Sr<sub>2</sub>LaIn (Fm-3m); PET-MAD-S 1.6 (machine-learned potential) (remark: doubtful: the cell and its end members may not have kept one structure); formation energy referenced to the Fm-3m phases of Sr<sub>3</sub>In and La<sub>3</sub>In: 174.4 meV/atom